First-principles data

When a substitutional antimony impurity at the aluminum site in alpha-aluminum oxide in R-3c (charge -3, spin 1/2, about C1 symmetry, nucleus: O with 4 Al at 1.82 to 2.00 Å, 3.0 Å from the atom with the most spin) is calculated with HSE06 hybrid DFT (remark: this charge is never the stable one), the isotropic ¹⁷O hyperfine coupling a is -98.1 MHz, the axial ¹⁷O hyperfine coupling b (A∥ = a + 2b) is -7.37 MHz, the quadrupole coupling eQVzz/h of ¹⁷O is 2.26 MHz, the field-gradient asymmetry η is 0.11, the net spin on the atom (in its Voronoi cell) is 0.083 electrons and the net s spin on the atom (in its PAW sphere) is 0.010 electrons.
We ran PBEsol on HSE06 geometries on a complex of an oxygen interstitial and an oxygen interstitial in c-indium(III) oxide (charge +1, spin 1/2, about C1 symmetry, nucleus: O with 1 O at 1.33 Å and 2 In at 2.20 to 2.31 Å, part of the defect and with the most spin) and found that its isotropic ¹⁷O hyperfine coupling a is -21.6 MHz, its axial ¹⁷O hyperfine coupling b (A∥ = a + 2b) is -80.0 MHz, its quadrupole coupling eQVzz/h of ¹⁷O is 12.2 MHz and its net spin on the atom (in its Voronoi cell) is 0.465 electrons.
When an oxygen interstitial in magnesia (charge -1, spin 1/2, about D3d symmetry, nucleus: O with 6 Mg at 2.00 to 2.25 Å, 2.47 Å from the atom with the most spin, mean of 6 alike) is calculated with PBEsol on HSE06 geometries (remark: this charge is never the stable one), the isotropic ¹⁷O hyperfine coupling a is -8.73 MHz, the axial ¹⁷O hyperfine coupling b (A∥ = a + 2b) is -2.82 MHz, the quadrupole coupling eQVzz/h of ¹⁷O is 1.66 MHz and the net spin on the atom (in its Voronoi cell) is 0.016 electrons.
We ran PBEsol on HSE06 geometries on a complex of a substitutional fluorine impurity at the oxygen site and a substitutional phosphorus impurity at the silicon site in quartz (silicon dioxide) in P3_221 (charge +1, spin 1/2, about C1 symmetry, nucleus: O with 1 P at 1.55 Å and 1 Si at 1.68 Å, 1.55 Å from the atom with the most spin) (remark: this charge is never the stable one) and found that its isotropic ¹⁷O hyperfine coupling a is -36.8 MHz, its axial ¹⁷O hyperfine coupling b (A∥ = a + 2b) is -19.0 MHz, its quadrupole coupling eQVzz/h of ¹⁷O is -6.30 MHz and its net spin on the atom (in its Voronoi cell) is 0.106 electrons.
We ran DD-PBE0 on HSE06 geometries on a complex of an oxygen interstitial and an oxygen interstitial in ordered Hf0.5Zr0.5O2 in Pc (polar orthorhombic phase, Hf and Zr in alternate (001) planes, charge +1, spin 1/2, about C1 symmetry, nucleus: O with 1 O at 1.32 Å, 2 Hf at 2.15 to 2.20 Å and 1 Zr at 2.82 Å, part of the defect, 1.32 Å from the atom with the most spin) (remark: this charge is never the stable one) and found that its isotropic ¹⁷O hyperfine coupling a is -26.8 MHz, its axial ¹⁷O hyperfine coupling b (A∥ = a + 2b) is -58.5 MHz, its quadrupole coupling eQVzz/h of ¹⁷O is -14.8 MHz and its net spin on the atom (in its Voronoi cell) is 0.319 electrons.
We ran DD-PBE0 on HSE06 geometries on F on O's site next to a vacancy of Ge in rutile GeO2 in P42/mnm (charge -2, spin 1/2, about Cs symmetry, nucleus: O with 3 Ge at 1.87 to 1.92 Å, 2.65 Å from the atom with the most spin, mean of 2 alike) and found that its isotropic ¹⁷O hyperfine coupling a is -3.95 MHz, its axial ¹⁷O hyperfine coupling b (A∥ = a + 2b) is -3.65 MHz, its quadrupole coupling eQVzz/h of ¹⁷O is 7.63 MHz and its net spin on the atom (in its Voronoi cell) is 0.017 electrons.
When the molybdenum interstitial in monoclinic hafnia in P2_1/c (charge +1, spin 1/2, about C1 symmetry, nucleus: O with 3 Hf at 2.03 to 2.12 Å, 2.93 Å from the atom with the most spin) is calculated with HSE06 hybrid DFT, the isotropic ¹⁷O hyperfine coupling a is -17.7 MHz, the axial ¹⁷O hyperfine coupling b (A∥ = a + 2b) is -3.59 MHz, the quadrupole coupling eQVzz/h of ¹⁷O is 0.95 MHz, the field-gradient asymmetry η is 0.79, the net spin on the atom (in its Voronoi cell) is 0.031 electrons and the net s spin on the atom (in its PAW sphere) is 0.002 electrons.
When a substitutional nitrogen impurity at the oxygen site in baddeleyite (zirconium dioxide) (charge +2, spin 1/2, on the O site with 3 Zr at a mean 2.09 Å, about C1 symmetry, nucleus: O with 1 N at 1.38 Å and 3 Zr at 2.29 to 2.30 Å, 1.38 Å from the atom with the most spin) is calculated with DD-PBE0 on HSE06 geometries, the isotropic ¹⁷O hyperfine coupling a is -12.1 MHz, the axial ¹⁷O hyperfine coupling b (A∥ = a + 2b) is -23.4 MHz, the quadrupole coupling eQVzz/h of ¹⁷O is -11.3 MHz and the net spin on the atom (in its Voronoi cell) is 0.129 electrons.
We ran HSE06 hybrid DFT on a complex of the zinc vacancy and the hydrogen interstitial in zinc(II) oxide (charge 0, spin 1/2, about C1 symmetry, nucleus: O with 3 Zn at 1.90 to 1.91 Å, 3.46 Å from the atom with the most spin, mean of 2 alike) and found that its isotropic ¹⁷O hyperfine coupling a is -3.08 MHz, its axial ¹⁷O hyperfine coupling b (A∥ = a + 2b) is -3.32 MHz, its quadrupole coupling eQVzz/h of ¹⁷O is 2.89 MHz, its field-gradient asymmetry η is 0.10, its net spin on the atom (in its Voronoi cell) is 0.018 electrons and its net s spin on the atom (in its PAW sphere) is 0.001 electrons.
We ran HSE06 hybrid DFT on a substitutional aluminum impurity at the titanium site in rutile titania (charge 0, spin 1/2, about C1 symmetry, nucleus: O with 2 Ti at 1.89 to 1.98 Å and 1 Al at 1.94 Å, 2.69 Å from the atom with the most spin) and found that its isotropic ¹⁷O hyperfine coupling a is -6.11 MHz, its axial ¹⁷O hyperfine coupling b (A∥ = a + 2b) is -4.65 MHz, its quadrupole coupling eQVzz/h of ¹⁷O is -1.98 MHz, its field-gradient asymmetry η is 0.88, its net spin on the atom (in its Voronoi cell) is 0.025 electrons and its net s spin on the atom (in its PAW sphere) is 0.001 electrons.
When the fluorine interstitial in IGZO in P2/m (Ga and Zn ordered in rows, charge 0, spin 1/2, about Cs symmetry, nucleus: O with 2 Ga at 1.81 to 2.00 Å, with the most spin) is calculated with PBEsol on HSE06 geometries, the isotropic ¹⁷O hyperfine coupling a is -20.4 MHz, the axial ¹⁷O hyperfine coupling b (A∥ = a + 2b) is -76.4 MHz, the quadrupole coupling eQVzz/h of ¹⁷O is -6.40 MHz and the net spin on the atom (in its Voronoi cell) is 0.479 electrons.
When a substitutional arsenic impurity at the oxygen site in monoclinic gallium(III) oxide (charge 0, spin 1/2, on the O site with 3 Ga at a mean 1.91 Å, about Cs symmetry, nucleus: O with 3 Ga at 1.84 to 1.96 Å, 3.2 Å from the atom with the most spin, mean of 2 alike) is calculated with HSE06 hybrid DFT (remark: this charge is never the stable one), the isotropic ¹⁷O hyperfine coupling a is -21.7 MHz, the axial ¹⁷O hyperfine coupling b (A∥ = a + 2b) is -4.08 MHz, the quadrupole coupling eQVzz/h of ¹⁷O is 6.71 MHz, the field-gradient asymmetry η is 0.04, the net spin on the atom (in its Voronoi cell) is 0.030 electrons and the net s spin on the atom (in its PAW sphere) is 0.003 electrons.